Simulation summary

* IrPd7 (Fm-3m, No. 225), Co incorporated on the Ir sublattice (Co_Ir), 1/4 substitution: DFT-r2SCAN unit-cell edge length a 7.792 Å, average of the 12 shortest interatomic distances from the doping site 2.742 Å, ΔV_atom/V_atom 0.170 %
* Al2SnTe (I-42d, No. 122), Bi incorporated on the Sn sublattice (Bi_Sn), 1/8 substitution: DFT-r2SCAN unit-cell edge length a 6.257 Å, unit-cell edge length c 12.49 Å, average of the 4 shortest interatomic distances from the doping site 2.751 Å, ΔV_atom/V_atom 0.914 %
* Pd2Pt5Zn (Pbam, No. 55), Ag incorporated on the Pd sublattice (Ag_Pd), 1/8 substitution: DFT-r2SCAN unit-cell edge length a 5.513 Å, lattice parameter b 11.04 Å, unit-cell edge length c 3.943 Å, average of the 12 shortest interatomic distances from the doping site 2.788 Å, ΔV_atom/V_atom 0.445 %
* Al3Fe2Mn (P2/m, No. 10): DFT-PBEsol (remark: doubtful: the cells may differ in a second way, such as a distortion that only some of them made, so their differences needn't come from the stated change) unit-cell edge length a 4.031 Å, lattice parameter b 2.907 Å, unit-cell edge length c 6.323 Å
* N5NbTi4 (Fmmm, No. 69): DFT-r2SCAN (remark: doubtful: the k-mesh, or the interpolation on it, may be too coarse) unit-cell edge length a 4.278 Å, lattice parameter b 4.286 Å
* fergusonite gadolinium tantalate (C2/c, No. 15), F incorporated on the O sublattice (F_O) (4-fold site), dopant: F, 6.25%: DFT-PBEsol unit-cell edge length a 6.998 Å, lattice parameter b 11.06 Å, unit-cell edge length c 5.083 Å, mean nearest-neighbor distance dNN of the dopant site 2.079 Å, ΔV_atom/V_atom 1.528 %
* AuCa2Pt (Fm-3m, No. 225), Y incorporated on the Ca sublattice (Y_Ca), 1/16 substitution: DFT-r2SCAN unit-cell edge length a 7.070 Å, average of the 8 shortest interatomic distances from the doping site 2.976 Å, ΔV_atom/V_atom 0.115 %
* CSi11 (P-4m2, No. 115): DFT-r2SCAN unit-cell edge length a 3.720 Å, unit-cell edge length c 15.87 Å
* CoFeGaRh (F-43m, No. 216), Sn incorporated on the Ga sublattice (Sn_Ga), 1/8 substitution: DFT-PBEsol unit-cell edge length a 5.851 Å, average of the 8 shortest interatomic distances from the doping site 2.592 Å, ΔV_atom/V_atom 1.695 %
* Au2NiSc3 (P4/mmm, No. 123): DFT-r2SCAN unit-cell edge length a 3.281 Å, unit-cell edge length c 10.09 Å
* Ni5Si (P-62m, No. 189): DFT-r2SCAN unit-cell edge length a 4.243 Å, unit-cell edge length c 3.998 Å, D_calc 8.568 g cm⁻³, mean nearest-neighbour distance 2.444 Å, smallest interatomic separation 2.439 Å
* ZnSiN2 (zinc silicon nitride) (I-42d, No. 122), Mg incorporated on the Zn sublattice (Mg_Zn), 1/10 substitution: DFT-r2SCAN unit-cell edge length a 4.452 Å, unit-cell edge length c 8.281 Å, average of the 4 shortest interatomic distances from the doping site 2.057 Å, ΔV_atom/V_atom 0.307 %
* CdO6Sn3Zn2 (Pm, No. 6), N incorporated on the O sublattice (N_O) (site 3 of 6), 1/12 substitution: r²SCAN+D3(BJ) (remark: doubtful: a label or description may not fit the structure that was computed) unit-cell edge length a 6.375 Å, lattice parameter b 3.373 Å, unit-cell edge length c 9.217 Å, average of the 4 shortest interatomic distances from the doping site 1.984 Å
* pyrite-type lead(IV) oxide (Pa-3, No. 205), Mg incorporated on the Pb sublattice (Mg_Pb), dopant: Mg, 25%: DFT-r2SCAN unit-cell edge length a 5.284 Å, average of the 6 shortest interatomic distances from the doping site 2.122 Å, ΔV_atom/V_atom -4.562 %
* OSc3Zn (Pm-3m, No. 221), N incorporated on the O sublattice (N_O), 1/7 substitution: DFT-r2SCAN unit-cell edge length a 4.352 Å, average of the 6 shortest interatomic distances from the doping site 2.161 Å, ΔV_atom/V_atom 0.405 %
* AuCrTe2 (R-3m): DFT-PBEsol unit-cell edge length a 3.948 Å, unit-cell edge length c 23.88 Å, D_calc 7.792 g cm⁻³, mean nearest-neighbour distance 2.594 Å, smallest interatomic separation 2.565 Å